* AgCl(100) facet, reaction Ag* + Cl* + HBr(g) → AgBr* + HCl(g) at a top Ag atom (originally bonded to 4 Cl), 1.81 nm² supercell: HSE06-D3(BJ)//r²SCAN+rVV10 (remark: not checked against measurements; the whole slab distorted, so it may not be the real surface) reaction energy of the ligand's uptake -0.35 eV